1. orthorhombic SrScAsH2 [Cmcm]: DFT-r2SCAN mean net atomic charge of Sr from Bader analysis 1.48 e, mean net atomic charge of Sc from Bader analysis 1.72 e, mean net atomic charge of As from Bader analysis -1.73 e, mean net atomic charge of H from Bader analysis -0.73 e
2. orthorhombic LaIrSb2 [Cmmm]: r2SCAN+rVV10 mean net atomic charge of La from Bader analysis 1.55 e, mean net atomic charge of Ir from Bader analysis -1.13 e, mean net atomic charge of Sb from Bader analysis -0.21 e
3. monoclinic Sc(SO4)(OH) [C2/c]: DFT-r2SCAN mean net atomic charge of Sc from Bader analysis 2.22 e, mean net atomic charge of H from Bader analysis 0.61 e, mean net atomic charge of S from Bader analysis 4.15 e, mean net atomic charge of O from Bader analysis -1.40 e
4. monoclinic SrZr(PO4)2 [C2/m]: DFT-r2SCAN mean net atomic charge of Sr from Bader analysis 1.73 e, mean net atomic charge of Zr from Bader analysis 2.80 e, mean net atomic charge of P from Bader analysis 3.89 e, mean net atomic charge of O from Bader analysis -1.54 e
5. rhombohedral Ca2MnNpO6 [R-3]: r2SCAN+U mean net atomic charge of Ca from Bader analysis 1.61 e, mean net atomic charge of Mn from Bader analysis 1.63 e, mean net atomic charge of Np from Bader analysis 2.71 e, mean net atomic charge of O from Bader analysis -1.26 e
6. triclinic KHg2MnCl8 [P-1]: r2SCAN+U+rVV10 mean net atomic charge of K from Bader analysis 0.89 e, mean net atomic charge of Hg from Bader analysis 0.93 e, mean net atomic charge of Mn from Bader analysis 1.60 e, mean net atomic charge of Cl from Bader analysis -0.54 e
7. orthorhombic La2AgAu [Pmn2_1]: DFT-r2SCAN mean net atomic charge of La from Bader analysis 1.37 e, mean net atomic charge of Ag from Bader analysis -1.13 e, mean net atomic charge of Au from Bader analysis -1.61 e
8. La4Bi2N [P21/m]: r2SCAN+rVV10 mean net atomic charge of La from Bader analysis 1.29 e, mean net atomic charge of Bi from Bader analysis -1.72 e, mean net atomic charge of N from Bader analysis -1.71 e
9. cubic LaMgCuGa [F-43m]: DFT-r2SCAN mean net atomic charge of La from Bader analysis 1.21 e, mean net atomic charge of Mg from Bader analysis 1.46 e, mean net atomic charge of Cu from Bader analysis -1.16 e, mean net atomic charge of Ga from Bader analysis -1.51 e
10. TiW3N4 [Pm-3m]: DFT-r2SCAN mean net atomic charge of Ti from Bader analysis 1.76 e, mean net atomic charge of W from Bader analysis 1.77 e, mean net atomic charge of N from Bader analysis -1.77 e
11. rhombohedral La2OSeF2 [R-3m]: DFT-r2SCAN mean net atomic charge of La from Bader analysis 2.14 e, mean net atomic charge of O from Bader analysis -1.38 e, mean net atomic charge of Se from Bader analysis -1.30 e, mean net atomic charge of F from Bader analysis -0.81 e
12. trigonal Ba12SrCa3Ru8O36 [P-3m1]: DFT-r2SCAN mean net atomic charge of Ba from Bader analysis 1.62 e, mean net atomic charge of Sr from Bader analysis 1.60 e, mean net atomic charge of Ca from Bader analysis 1.56 e, mean net atomic charge of Ru from Bader analysis 2.05 e, mean net atomic charge of O from Bader analysis -1.17 e
13. rhombohedral Pd4Ga3Si [R3]: DFT-r2SCAN mean net atomic charge of Pd from Bader analysis -0.55 e, mean net atomic charge of Ga from Bader analysis 0.56 e, mean net atomic charge of Si from Bader analysis 0.54 e
14. Ni3Ge [P63/mmc]: DFT-r2SCAN mean net atomic charge of Ni from Bader analysis -0.06 e, mean net atomic charge of Ge from Bader analysis 0.18 e
15. rhombohedral BaRuO5 [R-3c]: DFT-r2SCAN mean net atomic charge of Ba from Bader analysis 1.71 e, mean net atomic charge of Ru from Bader analysis 2.47 e, mean net atomic charge of O from Bader analysis -0.84 e
16. Ho2Ni2Sn [P4/mbm]: DFT-r2SCAN mean net atomic charge of Ho from Bader analysis 1.45 e, mean net atomic charge of Ni from Bader analysis -1.04 e, mean net atomic charge of Sn from Bader analysis -0.83 e
17. tetragonal Sc5GaSi2 [I4/mcm]: DFT-r2SCAN mean net atomic charge of Sc from Bader analysis 1.36 e, mean net atomic charge of Ga from Bader analysis -2.55 e, mean net atomic charge of Si from Bader analysis -2.07 e
18. monoclinic Ba6Bi2PTe [P2_1/c]: r2SCAN+rVV10 mean net atomic charge of Ba from Bader analysis 1.23 e, mean net atomic charge of Bi from Bader analysis -1.94 e, mean net atomic charge of P from Bader analysis -1.95 e, mean net atomic charge of Te from Bader analysis -1.53 e
19. ScNiZn2 [F-43m]: DFT-r2SCAN mean net atomic charge of Sc from Bader analysis 1.48 e, mean net atomic charge of Ni from Bader analysis -0.86 e, mean net atomic charge of Zn from Bader analysis -0.31 e
20. orthorhombic Fe3NiIr2 [Cmmm]: DFT-r2SCAN mean net atomic charge of Fe from Bader analysis 0.65 e, mean net atomic charge of Ni from Bader analysis -0.17 e, mean net atomic charge of Ir from Bader analysis -0.89 e
21. orthorhombic Mg2ZnSi [Amm2]: DFT-r2SCAN mean net atomic charge of Mg from Bader analysis 1.55 e, mean net atomic charge of Zn from Bader analysis -1.27 e, mean net atomic charge of Si from Bader analysis -1.83 e
22. orthorhombic Y2MgGa3 [Fmmm]: DFT-r2SCAN mean net atomic charge of Y from Bader analysis 1.46 e, mean net atomic charge of Mg from Bader analysis 1.35 e, mean net atomic charge of Ga from Bader analysis -1.42 e
23. hexagonal Sr5Mg18Si13 [P-62m]: DFT-r2SCAN mean net atomic charge of Sr from Bader analysis 1.37 e, mean net atomic charge of Mg from Bader analysis 1.53 e, mean net atomic charge of Si from Bader analysis -2.64 e
24. orthorhombic C4H11Br2N [Pnma]: r2SCAN+rVV10 mean net atomic charge of C from Bader analysis 0.21 e, mean net atomic charge of H from Bader analysis 0.09 e, mean net atomic charge of N from Bader analysis -1.04 e, mean net atomic charge of Br from Bader analysis -0.41 e